Calculations on Ca₃Al₂O₆ (I4/mmm) with HSE06 yield a calculated bandgap energy of 4.22 eV.

Calculations on the (21-30) Lu₂Mn₁₂P₇ surface (P-6) with r2SCAN yield an E_surf of 1.64 J/m².

With r2SCAN, we obtain for a dilute Pb solute in Zr8C3N4 (C2/m) a Pb solution enthalpy of 5.40 eV, an enthalpy of solution of Pb at saturation of 5.94 eV and a V(cell with one Pb solute) − V(pristine cell) of 7.7 Å3.

With the study of adsorption in HSE06 (starting from r2SCAN's structures), we obtain for the (010) surface of GaAl4Sb5 (Imm2) a HSE06 adsorption energy of CO of -0.53 eV.

With DD-r2SCANH with spin-orbit coupling, we obtain for Cu₂CdSiSe₃S (Cm) a calculated bandgap energy of 1.74 eV.

Calculations on Eu₇Er₈TiTe₁₆ (R-3m) with r2SCAN+rVV10 yield an incompressibility of 55 GPa.

Calculations on ThRu₂P₂ (Pnma) with r2SCAN+rVV10 yield a formation energy per atom of -1.15 eV/atom.

Calculations on the (201) surface of BaBiBS4 (C2/m) with r2SCAN+rVV10 yield an E_surf of 0.37 J/m².

With r2SCAN, we obtain for Sr₇ZrSi₆O₂₁ (R-3) a volume per atom of 14.5 Å³/atom.

Calculations on the (011) La₃Nd₂Sn₄ surface (P2₁/c) with r2SCAN+rVV10 yield an E_surf of 1.07 J/m².

Calculations on the (001) CaYScO₄ surface (Pnma) with r2SCAN yield an E_surf of 1.05 J/m².

With r2SCAN+rVV10, we obtain for LiMg (Imma) a volume per atom of 20.3 Å³/atom.

With RPBE, we obtain for orthorhombic Lu₂W₃O₁₂ (compare: mixture) a V_RPBE of 21.47 Å³/atom and a ΔE_f (RPBE) of -2.610 eV/atom.

With r2SCAN, we obtain for PrMgRh (Pnma) a calculated density of 6.72 g/cm³, a decomposition energy (negative if stable) of -52 meV per atom and a DOS at E_F of 0.48 per eV per atom.

With r2SCAN+rVV10, we obtain for the (21-31) surface of SrGa5 (P6/mmm) a work function Φ of 3.78 eV.

With G0W0 from r2SCAN, we obtain for KMgAs (P4/nmm) (atoms: as cut) a calculated E_g (G0W0) of 2.53 eV.